crystal, case, method, remark, log10(R_Ru(0001)/R_SiOCH) for uptake at 150 °C, log10(R_Ru(0001)/R_SiOCH) for uptake at 250 °C, log10(R_Ru(0001)/R_SiOCH) for uptake at 350 °C
"bare Ru(0001) versus methylated amorphous SiO2 (a model of SiOCH), with 2.8 Si-CH3 and 1.4 OH per nm²", "initial uptake of RuO4 after the inhibitor trimethylamine (100 Pa; a full layer wherever it stays), precursor at 10 Pa", transition-state theory on optB88-vdW//r2SCAN+rVV10 (no better than guessing on published processes), "r2SCAN+rVV10 missed its lab check on sticking probabilities; first steps on ideal surfaces, not a film's selectivity; one patch of a glass that a learned potential made; the slab may have a lower form; this approach missed its lab check on selectivity; uptake on Ru(0001) may be too high; uptake on SiOCH may be too low", 12.0, 10.5, 9.5